Computed values

Q: What does HSE06 ΔSCF on r²SCAN+rVV10 geometries give for a surface O atom (bonded to 3 Ti; 2.5 Å below the surface's top heavy atom; one of 6 alike) of fluorinated anatase TiO2(101), with 5.2 terminal F and 5.2 bridging F per nm² (remark: its lab check passed, but had no case like this)?
A: The O 1s binding energy (referenced to the vacuum level, calibrated to one measured line) is 537.82 eV and the E<sub>B</sub>(O 1s) − E<sub>B</sub>(substrate O 1s) is 0.28 eV.

Task: estimate the r²SCAN ΔSCF on r²SCAN+rVV10 geometries result for an O atom (bonded to H and C; donating an H bond to O) of intact adsorbed acetylacetone (enol) on bare (0001)-oriented cobalt surface (adsorbed at a surface density of 1.19 × 10¹⁴ per cm²) (remark: its lab check passed, but had no case like this).
Answer: O 1s BE (vs. E<sub>F</sub>, one-point calibration to experiment) 532.31 eV

Task: estimate the r²SCAN ΔSCF on r²SCAN+rVV10 geometries result for a surface O atom (bonded to 3 Mo, and to Si of the adsorbate; 0.3 Å above the adsorbate-free surface's top heavy atom) beside reacted Si(nPr)Cl3 (split into C3H7Cl2Si (on O) and Cl (on Mo)) on Mo(110) slab with a p(2×1) array of O adatoms in threefold-coordinated hollows (½ monolayer) (adsorbed at a surface density of 0.89 × 10¹⁴ per cm²) (remark: its lab check passed, but had no case like this; other products may be lower).
Answer: O 1s BE (vs. E<sub>F</sub>, one-point calibration to experiment) 531.77 eV

Task: estimate the PBEsol ΔSCF on r²SCAN+rVV10 geometries result for an O atom (bonded to C; one of 2 alike) of intact adsorbed Cr(CO)6 on clean (110) surface of RuAl (adsorbed at a surface density of 1.00 × 10¹⁴ per cm²) (remark: its lab check passed, but had no case like this; at best metastable, as a reacted form is lower; a charge-transfer final state, so the main line may lie higher).
Answer: O 1s BE (vs. E<sub>F</sub>, one-point calibration to experiment) 532.07 eV